DFT results

R-Nb$_2$O$_5$ / hybrid DFT (HSE06) / cell length a: 12.84 Å / cell length b: 3.810 Å / c-axis length: 3.965 Å / density: 4.553 g cm⁻³ / mean nearest-neighbor separation: 1.843 Å / lattice angle β of the conventional cell: 90.60 deg [measured: Nb2O5 (phase not stated): density 4.47 g/cm³]
orthorhombic ZnPb$_2$S$_2$Se (space group No. 36), -1.5% biaxial strain in the (001) plane / DFT (r2SCAN) / cell length a: 11.85 Å / cell length b: 9.090 Å / c-axis length: 6.336 Å / density: 6.065 g cm⁻³ / mean nearest-neighbor separation: 2.460 Å / minimum first-shell distance around Pb: 2.658 Å
Sr2FeCrSe6 (space group Fm-3m), at 4 GPa / DFT (PBEsol) / cell length a: 9.524 Å / density: 5.820 g cm⁻³ / mean nearest-neighbor separation: 2.569 Å / minimum first-shell distance around Cr: 2.397 Å / longest Cr–neighbour distance in the first coordination sphere: 2.397 Å / (V − V$_0$)/V$_0$: -5.622 %
monoclinic Zn$_2$Hg$_4$CdMgTe$_8$ (space group No. 8) / DFT (r2SCAN) / cell length a: 31.02 Å / cell length b: 4.551 Å / c-axis length: 7.857 Å / density: 6.471 g cm⁻³ / mean nearest-neighbor separation: 2.767 Å / lattice angle β of the conventional cell: 104.7 deg
In3Ga2As3Sb2 (space group Imm2), +3% uniaxial strain along [010] / DFT (r2SCAN) / cell length a: 4.321 Å / cell length b: 4.469 Å / c-axis length: 30.09 Å / density: 5.443 g cm⁻³ / mean nearest-neighbor separation: 2.626 Å / minimum first-shell distance around Ga: 2.526 Å
orthorhombic Pt$_7$Mn (space group No. 65) / DFT (PBEsol) / cell length a: 5.479 Å / cell length b: 11.08 Å / c-axis length: 3.893 Å / density: 19.96 g cm⁻³ / mean nearest-neighbor separation: 2.715 Å / minimum first-shell distance around Pt: 2.696 Å
monoclinic Sn$_2$Cu$_2$Te$_3$ (space group No. 14), at 2 GPa / DFT (PBEsol) / cell length a: 6.481 Å / cell length b: 8.682 Å / c-axis length: 6.903 Å / density: 7.652 g cm⁻³ / mean nearest-neighbor separation: 2.682 Å / minimum first-shell distance around Cu: 2.611 Å
orthorhombic Ga$_2$Ba$_3$Ge$_2$ (space group No. 71), +2.4% biaxial strain in the (001) plane / DFT (r2SCAN) / cell length a: 4.440 Å / cell length b: 5.208 Å / c-axis length: 19.50 Å / density: 5.131 g cm⁻³ / mean nearest-neighbor separation: 2.967 Å / minimum first-shell distance around Ge: 2.628 Å
orthorhombic ZnCuRhMg (space group No. 47) / DFT (r2SCAN) / cell length a: 3.530 Å / cell length b: 3.934 Å / c-axis length: 3.948 Å / density: 7.758 g cm⁻³ / mean nearest-neighbor separation: 2.643 Å
orthorhombic Mo$_3$WS$_6$Se$_2$ (space group No. 44) / r2SCAN+D3(BJ) / cell length a: 3.204 Å / cell length b: 25.08 Å / c-axis length: 5.543 Å / density: 6.130 g cm⁻³ / mean nearest-neighbor separation: 2.420 Å / minimum first-shell distance around Se: 2.518 Å
rhombohedral SnSi$_8$C (space group No. 160), at 6 GPa / DFT (r2SCAN) / cell length a: 3.705 Å / c-axis length: 46.20 Å / density: 3.223 g cm⁻³ / mean nearest-neighbor separation: 2.208 Å / minimum first-shell distance around Si: 1.866 Å / longest Si–neighbour distance in the first coordination sphere: 2.517 Å
1T-PtS$_2$ (space group No. 164) / HSE06+D3 / cell length a: 3.534 Å / density: 7.770 g cm⁻³ / mean nearest-neighbor separation: 2.371 Å / minimum first-shell distance around S: 2.371 Å / longest S–neighbour distance in the first coordination sphere: 2.371 Å [measured: a = 3.544, c = 5.029 Å (CdI2 type), density 7.66 g/cm³ (hexagonal, powder)]